Crystal & Symmetry & Functional & Theoretical smallest direct gap [eV] \\
\hline
FKO$_4$Ru & R3 & HSE06 & 3.12 \\